DFT results

| formula | system | theory | remark | ΔE<sub>B</sub>^IS(Co 2p3/2) with respect to Co bound to N and 3 C in gaseous Co(CO)<sub>3</sub>(NO) [eV] |
|---|---|---|---|---|
| (0001)-oriented β-Si<sub>3</sub>N<sub>4</sub> with surface concentrations of 6.0 × 10¹⁴ NH<sub>2</sub>/cm² and 6.0 × 10¹⁴ NH/cm² | Co atom (in C2CoNO3; bonded to N and 2 C, and to N of the surface) of the adsorbed product of the step Co(CO)3(NO) → Co(CO)2(NO)* + CO, 0.67 nm⁻² coverage | r²SCAN ΔSCF on r²SCAN+rVV10 geometries | not checked against measurements; the product may have lower forms; less sure for a transition metal in a compound | -2.22 |